Simulation summary

Calculations on Y_Mo with adjacent adsorbed H in monolayer 2H-MoS2 without substrate with HSE06 (remark: the same atoms are lower as another defect; such sites, shapes and spins missed their lab check) yield an atomic charge of Y by Bader partitioning, total charge -1 of 1.76 e, a shortest H–S bond length, charge state -1 of 1.35 Å, a H height above the top atomic layer in charge state -1 of 1.19 Å, an atomic charge of H by Bader partitioning, total charge -1 of 0.06 e, a M_tot (spin only, q = -2) of 0.0 Bohr magnetons and a shortest Y–S bond length, charge state -2 of 2.58 Å.